{"formula": "reactant complex of the gas-phase abstraction TiCpCl3 + GeH3 → TiCpCl2 + GeH3Cl", "case": "total electron spin 1/2", "xc": "ωB97M-V//ωB97X-D3(BJ)", "remark": "not checked against measurements", "relative enthalpy at 298 K (vs. separated reactants) [kJ mol⁻¹]": -7.2}
{"formula": "reaction Ru(cyclo[CH2CHCHCHCHCH])* → Ru* + cyclo[CH2CHCHCHCHCH]* on Ru(0001) precovered with 3.9 CO per nm²", "case": "lateral cell area: 1.02 nm²", "xc": "optB88-vdW//rev-vdW-DF2", "remark": "this method puts whole depositions too far uphill", "reaction energy relative to isolated adsorbed species, without coadsorbate interactions [eV]": -0.31}
{"formula": "cobalt (Co)", "sg": "Fm-3m, no. 225", "case": "(7 -1 1) face, unreconstructed (100) vicinal", "xc": "RPBE on rescaled PBEsol geometries", "remark": "not checked against measurements", "work function [eV]": 4.3}
{"formula": "Ga-As bond breaking by H2O in the water-solvated Ga(OH)2(H2O)-AsH2 cluster model of GaAs", "case": "neat H₂O, hydrolytic route, 3 added explicit H₂O", "xc": "ωB97M-V/C-PCM//B3LYP-D4", "remark": "this method missed its lab check; includes the metal's uptake of water; the metal may hold too few waters", "G_rel of the product complex (25 °C, reference: infinitely separated reactants) [kJ mol⁻¹]": 8.2}